DFT results

CsRhS2 in R3m / HSE06 / bulk elastic modulus 70 GPa
Mn3VRh4 in Im-3m / r2SCAN / bulk elastic modulus 162 GPa
BeCu2SnSe4 in Ama2 / PET-OMat-S (machine-learned potential) / bulk elastic modulus 55 GPa
NbRuMo4 in Cmmm / PBEsol / bulk elastic modulus 267 GPa
Lu6AsS4 in Cmcm / r2SCAN / bulk elastic modulus 96 GPa
Tl4S5Te in I4/m / SevenNet-l3i5 (machine-learned potential) / bulk elastic modulus 34 GPa
NiPd3Au2Sn8 in Pm / PET-OMat-S (machine-learned potential) / bulk elastic modulus 78 GPa
potassium hexafluororhenate(IV) in P-3m1 / PBEsol / bulk elastic modulus 30 GPa